rev-vdW-DF2 run on bare Ti(0001) surface, ordered monolayer of the thiol C18H38S (R-SH → RS* + ½ H2, R = octadecyl) (remark: this kind of calculation missed its lab check; r2SCAN+rVV10's magnetism here may be an artefact; at one density or more, without spin, though the layer may be magnetic) finished: grafting density giving the lowest per-molecule energy (of 3.85, 4.49 and 5.39) = 3.85 molecules/nm²
optB88-vdW on rev-vdW-DF2 geometries run on bare Co(0001), ordered monolayer of the phosphonic acid C7H9O3P (R-PO(OH)2 → RPO3H* + ½ H2, R = benzyl) (remark: this kind of calculation missed its lab check) finished: grafting density giving the lowest per-molecule energy (of 3.17, 3.81 and 4.76) = 4.76 molecules/nm²
rev-vdW-DF2 run on bare Ag(111) surface, ordered monolayer of the alkyne C20H38 (R-C≡CH → RCC* + ½ H2, R = octadecyl) (remark: this kind of calculation missed its lab check) finished: grafting density giving the lowest per-molecule energy (of 3.97, 4.63 and 5.56) = 5.56 molecules/nm²
optB88-vdW on rev-vdW-DF2 geometries run on alpha-phase Al2O3 with a clean exposed (1-102) plane, ordered monolayer of the amine C10H6F17N (R-NH2 → RNH2*, R = 1H,1H,2H,2H-perfluorodecyl) (remark: this kind of calculation missed its lab check) finished: grafting density giving the lowest per-molecule energy (of 2.05, 2.74 and 3.08) = 2.05 molecules/nm²
optB88-vdW on rev-vdW-DF2 geometries run on diamond(111), with one H on each top C atom, ordered monolayer of the alkyne C20H38 (C-H* + R-C≡CH → C-CH=CHR*, R = octadecyl) (remark: this kind of calculation missed its lab check) finished: grafting density giving the lowest per-molecule energy (of 3.65, 4.56 and 5.21) = 5.21 molecules/nm²
r2SCAN+rVV10 on rev-vdW-DF2 geometries run on bare Rh(111) surface, ordered monolayer of the thiol C10H5F17S (R-SH → RS* + ½ H2, R = 1H,1H,2H,2H-perfluorodecyl) (remark: this kind of calculation missed its lab check) finished: grafting density giving the lowest per-molecule energy (of 2.3, 2.68 and 3.22) = 3.22 molecules/nm²
BEEF-vdW on rev-vdW-DF2 geometries run on bare Ni(111) surface, ordered monolayer of the amine C4H11N (R-NH2 → RNH2*, R = butyl) (remark: this kind of calculation missed its lab check) finished: grafting density giving the lowest per-molecule energy (of 3.85, 4.81 and 5.5) = 3.85 molecules/nm²
optB88-vdW on rev-vdW-DF2 geometries run on bare Al(111) surface, ordered monolayer of the carboxylic acid C13H10O2 (R-COOH → RCOO* + ½ H2, R = biphenyl-4-yl) (remark: this kind of calculation missed its lab check) finished: grafting density giving the lowest per-molecule energy (of 3.63, 4.15 and 4.84) = 4.84 molecules/nm²
optB88-vdW on rev-vdW-DF2 geometries run on bare Ga2O3(010) in its β phase, ordered monolayer of the alcohol C4H10O (R-OH → RO* + H*, R = butyl, H* on a surface anion) (remark: this kind of calculation missed its lab check; at one density or more, includes a rearrangement of the surface) finished: grafting density giving the lowest per-molecule energy (of 1.46, 2.91 and 4.37) = 1.46 molecules/nm²
rev-vdW-DF2 run on bare tetragonal SrTiO3(001), SrO-ended, ordered monolayer of the carboxylic acid C7H6O2 (R-COOH → RCOO* + H*, R = phenyl, H* on a surface anion) (remark: this kind of calculation missed its lab check) finished: grafting density giving the lowest per-molecule energy (of 2.2, 3.3 and 4.95) = 2.20 molecules/nm²
rev-vdW-DF2 run on bare rutile SnO2(110), ordered monolayer of the carboxylic acid C7H6O2 (R-COOH → RCOO* + H*, R = phenyl, H* on a surface anion) (remark: this kind of calculation missed its lab check; sensitive to the slab's thickness) finished: grafting density giving the lowest per-molecule energy (of 2.33, 3.11 and 4.66) = 2.33 molecules/nm²
r2SCAN+rVV10 on rev-vdW-DF2 geometries run on pristine NiAl(110), ordered monolayer of the phosphonic acid C6H7O3P (R-PO(OH)2 → RPO3H* + ½ H2, R = phenyl) (remark: this kind of calculation missed its lab check) finished: surface density that minimises the energy per molecule, of the two values 3.46 and 4.33 = 4.33 molecules/nm²
r2SCAN+rVV10 on rev-vdW-DF2 geometries run on bare anatase TiO2(101) slab, ordered monolayer of the phosphonic acid C7H9O3P (R-PO(OH)2 → RPO3H* + H*, R = benzyl, H* on a surface anion) (remark: this kind of calculation missed its lab check; at one density or more, protons moved, so the layer isn't quite the equation's product) finished: grafting density giving the lowest per-molecule energy (of 2.58, 3.45 and 5.17) = 2.58 molecules/nm²
r2SCAN+rVV10 on rev-vdW-DF2 geometries run on bare Pt(111) surface, ordered monolayer of the carboxylic acid C12H25NO2 (R-COOH → RCOO* + ½ H2, R = 11-aminoundecyl) (remark: this kind of calculation missed its lab check) finished: grafting density giving the lowest per-molecule energy (of 3.75, 4.28 and 5) = 4.28 molecules/nm²
rev-vdW-DF2 run on bare RuAl(110), ordered monolayer of the thiol C6H5F9S (R-SH → RS* + ½ H2, R = 1H,1H,2H,2H-perfluorohexyl) (remark: this kind of calculation missed its lab check; r2SCAN+rVV10's magnetism here may be an artefact) finished: grafting density giving the lowest per-molecule energy (of 2.28, 2.66 and 3.19) = 3.19 molecules/nm²
r2SCAN+rVV10 on rev-vdW-DF2 geometries run on bare AlN(10-10), ordered monolayer of the amine C8H19N (R-NH2 → RNH2*, R = octyl) (remark: this kind of calculation missed its lab check; at one density or more, protons moved, so the layer isn't quite the equation's product) finished: grafting density giving the lowest per-molecule energy (of 2.59, 3.24 and 4.32) = 3.24 molecules/nm²